Simulation summary

Crystal	Symmetry	System	Method	Remark	Result
SnHfSiO6	P2	+3% uniaxial strain along [010]	GGA-PBEsol	-	m_e* 0.83 m_0
MoN2Nb	P-3m1, #164	-	PET-OMAD-S (machine-learned potential)	doubtful: the cell's symmetry or starting geometry may have kept it from a lower structure	V/N 10.2 Å3/atom
Cu2Nb	P6422, #181	-	PET-MAD-S 1.6 (machine-learned potential)	without LO-TO splitting	ω_max(Γ) 244 1/cm
MgGeZnO3	P3m1	-	MACE-MPA-0 (machine-learned potential)	-	lowest q = 0 optical phonon frequency ν_opt (minus sign if imaginary) 37.59 1/cm